First-principles data

Q: What does optB88-vdW//rev-vdW-DF2 give for CH2C(CH)CH2 on Al/Ir-terminated IrAl(110) (remark: the same calculation in rev-vdW-DF2 missed its lab check)?
A: The formation energy (against CH4(g) and H2(g)) is 4.18 eV.

Task: estimate the RPBE//rev-vdW-DF2 result for Al(Me-amd) adsorbed on Ru(10-15) (Me-amd: N,N'-dimethylacetamidinate) (remark: the same calculation in rev-vdW-DF2 missed its lab check).
Answer: formation energy (against Al(s), CH4(g), NH3(g) and H2(g)) 2.73 eV

Task: estimate the r2SCAN+rVV10//rev-vdW-DF2 result for CF3 on O-precovered Rh(111) (6.0 O/nm²) (A = 1.01 nm²) (remark: the same calculation in rev-vdW-DF2 missed its lab check on clean surfaces; the slab's lower magnetic state isn't used).
Answer: formation energy (against HF(g), CH4(g) and H2(g)) 2.11 eV and change in adsorption energy from the clean surface (positive if weaker) 0.11 eV

Task: estimate the HSE06 result for F_i defect in amorphous In-Ga-Zn oxide, cation ratio In:Ga:Zn = 1:4:1 (fluoride site at q = -1, bond lengths F–Ga 1.98 and 2.32 Å, F–In 2.20 Å, EF at the CBM, referenced to ½F2) (remark: a learned potential made the glass; not checked against measurements; one site in one model; includes a lasting rearrangement of the glass).
Answer: formation energy (charge -1) -3.63 eV

Q: What does rev-vdW-DF2 give for Nb(CH3)Cl* on Si-terminated NbSi2(10-12) (remark: this method missed its lab check)?
A: The formation energy (against Nb(s), CH4(g), HCl(g) and H2(g)) is -1.44 eV.

Q: What does r2SCAN+rVV10//rev-vdW-DF2 give for Ta((CH3)3CN)(N(CH3)2) adsorbed on Si-terminated TaSi2(10-12) (remark: the same calculation in rev-vdW-DF2 missed its lab check)?
A: The formation energy (against Ta(s), CH4(g), NH3(g) and H2(g)) is 2.37 eV.

Task: estimate the RPBE//rev-vdW-DF2 result for Ir(211) with adsorbed cyclo-CCH2CH2CHCHCH2CH2CH (remark: the same calculation in rev-vdW-DF2 missed its lab check).
Answer: formation energy (against CH4(g) and H2(g)) 8.14 eV

Task: estimate the HSE06 result for interstitial H in amorphous InGaZnO4 of low density (5.53 g/cm³) (mean over 4 sites with 2 In around the hydroxyl's O, Fermi level at the conduction band minimum, against ½H2) (remark: a learned potential made the glass; not checked against measurements).
Answer: formation energy (charge +1) -0.58 eV

Q: What does HSE06 give for oxygen vacancy (V_O) in amorphous indium gallium zinc oxide with In:Ga:Zn = 10:1:1 (3-site average, 2 In + 1 Zn around O, EF = E_CBM, chemical potential from ½O2) (remark: a learned potential made the glass; not checked against measurements)?
A: The formation energy (charge +2) is 1.97 eV.

Task: estimate the PBEsol result for an Cu vacancy in the (311) surface of fcc Cu (unreconstructed surface) (remark: not checked against measurements).
Answer: formation energy (against the bulk) 0.31 eV

Q: What does r2SCAN+rVV10//rev-vdW-DF2 give for CHNHC adsorbed on Ni(111) (remark: the same calculation in rev-vdW-DF2 missed its lab check)?
A: The formation energy (against CH4(g), NH3(g) and H2(g)) is 3.95 eV.

Q: What does optB88-vdW//rev-vdW-DF2 give for PH* on Al-terminated RuAl(100) (remark: the same calculation in rev-vdW-DF2 missed its lab check)?
A: The formation energy (against PH3(g) and H2(g)) is -0.76 eV.

Task: estimate the rev-vdW-DF2 result for CH3N(CH3)CH2C(CH2)O adsorbed on Ni-terminated δ-Ni2Si(100) (axes b < a < c) (remark: this method missed its lab check).
Answer: formation energy (against CH4(g), H2O(g), NH3(g) and H2(g)) 3.54 eV

Task: estimate the optB88-vdW//rev-vdW-DF2 result for HCO on Al/Ni-terminated NiAl(110) (remark: the same calculation in rev-vdW-DF2 missed its lab check).
Answer: formation energy (against CH4(g), H2O(g) and H2(g)) 1.59 eV

Task: estimate the HSE06 (relaxed in HSE06) result for an interstitial N2 molecule in amorphous In-Ga-Zn oxide (In:Ga:Zn = 2:1:1) (void-adjacent site where it sits as molecular N2 in charge state 0, one N bonded to Zn at 2.40 Å and the other to no metal, EF at the CBM, relative to N2 gas) (remark: a learned potential made the glass; not checked against measurements; without dispersion; one site in one model).
Answer: formation energy (charge 0) 1.64 eV

Q: What does DD-PBE0 give for O_i defect in amorphous In-Ga-Zn oxide, cation ratio In:Ga:Zn = 1:3:2 (at a site where it rests at charge 0 as a peroxide ion, with O bonded to Ga at 1.96 Å, Zn at 2.13 Å, and O bonded to Ga at 1.94 Å, Ga at 2.19 Å, Fermi level at the conduction band minimum, against ½O2) (remark: a learned potential made the glass; not checked against measurements, and a related check on crystals missed; one site in one model)?
A: The formation energy (charge 0) is 0.59 eV and the formation energy (charge -2) is -2.48 eV.

Task: estimate the r2SCAN+rVV10//rev-vdW-DF2 result for Hf(HN(CH3)2)(NH2)(ads) on HfN(100) terminated by a mixed Hf/N layer (remark: the same calculation in rev-vdW-DF2 missed its lab check; the program warned about an electronic state).
Answer: formation energy (against Hf(s), CH4(g), NH3(g) and H2(g)) 0.68 eV

Q: What does HISS give for an O vacancy near the interface of amorphous Al2O3 on amorphous SiO2 (0.1 Å into the amorphous SiO2 from interface 2, at a site bonded to 1 Al + 1 Si, Fermi level at the VBM of amorphous Al2O3, against O2 molecules) (remark: one site in one model; a nearby site is lower; a lower state of another sort isn't counted; includes a wider rearrangement of the stack; not converged with the cell's size; not checked against measurements)?
A: The formation energy (charge +2) is 1.03 eV.

Q: What does r2SCAN+rVV10//rev-vdW-DF2 give for CH3CHCH adsorbed on the Mo (111) facet (remark: the same calculation in rev-vdW-DF2 missed its lab check)?
A: The formation energy (against CH4(g) and H2(g)) is 1.90 eV.

Q: What does HSE06 give for oxygen interstitial (O_i) in amorphous In-Ga oxide with In:Ga = 1:2 (site relaxing to a peroxide at q = 0, d(O–Ga) = 1.90, 2.05 Å on the first O and 1.97, 2.01 Å on the second, EF = E_CBM, μ_O = ½E(O2)) (remark: a learned potential made the glass; not checked against measurements, and a related check on crystals missed; one site in one model)?
A: The formation energy (charge -2) is -1.42 eV.

Task: estimate the r2SCAN result for substitutional N at the O site in a-InGaZnO with In:Ga:Zn = 5:1:6 (O site originally coordinated by Ga (1.82 Å) and two In (2.15, 2.16 Å), EF at the CBM, referenced to ½N2 and ½O2) (remark: a learned potential made the glass; not checked against measurements, and a related check on crystals missed; one site in one model; may include the glass's own relaxation).
Answer: formation energy (charge +1) 4.55 eV and formation energy (charge -1) 4.41 eV

Task: estimate the r2SCAN+rVV10//rev-vdW-DF2 result for SiCl2CH3 adsorbed on Si-terminated TiSi(210) (axes b < c < a) (remark: the same calculation in rev-vdW-DF2 missed its lab check).
Answer: formation energy (against CH4(g), SiH4(g), HCl(g) and H2(g)) -2.92 eV

Q: What does HISS give for a silicon vacancy (V_Si) near the interface of SiO2 with (001)-oriented Si0.75Ge0.25 coherently strained to silicon (8.9 Å into the Si0.75Ge0.25 from interface 2, at a site bonded to 1 Ge + 3 Si, Fermi level at the VBM of Si0.75Ge0.25, against Si) (remark: one site in one model; a nearby site is lower; a lower state of another sort isn't counted; not converged with the cell's size; not checked against measurements)?
A: The formation energy (charge -1) is 5.04 eV and the formation energy (charge -2) is 5.95 eV.

Q: What does rev-vdW-DF2 give for CHCHCHCHC/MoSi2(10-11) (hexagonal phase, Si termination) (remark: this method missed its lab check)?
A: The formation energy (against CH4(g) and H2(g)) is 4.98 eV.